Calculated properties

OFR2 predicts that a neutral H interstitial defect in Y5La3S8 (R-3m) (32-atom cell, from the pure elements) (remark: doubtful: it includes the strain energy of another functional's geometry) has a formation energy of -0.17 eV.